DFT results

At the hybrid DFT (HSE06) level, Al on B's site next to B on N's site in h-BN in P63/mmc (at the measured lattice, charge -1, spin 1/2, about Cs symmetry, nucleus: B with 2 N at 1.46 Å and 1 B at 1.62 Å, 1.62 Å from the atom with the most spin, mean of 2 alike) (remark: in a test radical the isotropic part was over 25% off the all-electron value) shows an isotropic ¹¹B hyperfine coupling constant of -18.4 MHz and an A_dip(¹¹B) (A∥ = A_iso + 2A_dip) of 4.38 MHz.